{"formula": "ordered KLiTe₀.₅Se₀.₅", "sg": "Pmc2₁, no. 26", "xc": "PBEsol", "compression modulus [GPa]": 23}
{"formula": "ZrPt2SSe5", "sg": "P3m1", "xc": "rVV10", "compression modulus [GPa]": 45}
{"formula": "ordered Mg₀.₇₅Hg₀.₂₅O", "sg": "P4/mmm, no. 123", "xc": "PBEsol", "compression modulus [GPa]": 142}
{"formula": "CuGaAl2", "sg": "Cmcm", "xc": "SevenNet-l3i5 (machine-learned potential)", "compression modulus [GPa]": 76}
{"formula": "AgSSeY", "sg": "Cm, no. 8", "xc": "PBEsol", "compression modulus [GPa]": 53}
{"formula": "As₆GeHf₄Pb", "sg": "I4̄2m, no. 121", "xc": "HSE06", "compression modulus [GPa]": 114}
{"formula": "AlSb₂Zr", "sg": "Amm2, no. 38", "xc": "PBEsol", "compression modulus [GPa]": 88}
{"formula": "SiTe₃Tl", "sg": "P3̄1m, no. 162", "xc": "rVV10", "compression modulus [GPa]": 29}
{"formula": "CdPbSeTe", "sg": "R3m, no. 160", "xc": "PBEsol", "compression modulus [GPa]": 56}
{"formula": "ordered SrZn₁.₅Cd₀.₅O₃", "sg": "C2, no. 5", "xc": "SevenNet-l3i5 (machine-learned potential)", "compression modulus [GPa]": 107}
{"formula": "NbV₄W", "sg": "F4̄3m, no. 216", "xc": "MACE-MPA-0 (machine-learned potential)", "compression modulus [GPa]": 214}
{"formula": "Bi₇O₁₂Sb", "sg": "P1, no. 1", "xc": "PBEsol", "compression modulus [GPa]": 27}
{"formula": "BiP₄Sb₃Te₄", "sg": "P1, no. 1", "xc": "rVV10", "compression modulus [GPa]": 19}
{"formula": "As₂HgK₂Na₂", "sg": "R3̄m, no. 166", "xc": "PBEsol+SOC", "compression modulus [GPa]": 18}
{"formula": "Cd₂GaLiSe₄", "sg": "I4̄, no. 82", "xc": "PET-OMat-S (machine-learned potential)", "compression modulus [GPa]": 40}
{"formula": "ordered Cs₀.₂₅Rb₀.₇₅CN", "sg": "Fmm2, no. 42", "xc": "N12", "compression modulus [GPa]": 12}
{"formula": "MoPd", "sg": "Pmma, no. 51", "xc": "PBEsol", "compression modulus [GPa]": 259}
{"formula": "Ga₃V", "sg": "I4/mmm, no. 139", "xc": "PBEsol", "compression modulus [GPa]": 130}
{"formula": "CsLiO₄S", "sg": "F4̄3m, no. 216", "xc": "vdW-DF2", "compression modulus [GPa]": 41}
{"formula": "As₄Bi₃O₁₆Sc", "sg": "P2, no. 3", "xc": "PBEsol", "compression modulus [GPa]": 127}
{"formula": "Ge₄SeSn₂Te₅", "sg": "P3m1, no. 156", "xc": "r2SCAN", "compression modulus [GPa]": 30}
{"formula": "ordered In₀.₇₅Al₀.₂₅Sb₀.₂₅As₀.₇₅", "sg": "Amm2, no. 38", "xc": "LDA", "compression modulus [GPa]": 59}
{"formula": "AsCuGeS", "sg": "R3m, no. 160", "xc": "PET-MAD-S 1.6 (machine-learned potential)", "compression modulus [GPa]": 69}
{"formula": "Be4IrAl", "sg": "F-43m", "xc": "SevenNet-0+D3(BJ) (machine-learned potential)", "compression modulus [GPa]": 188}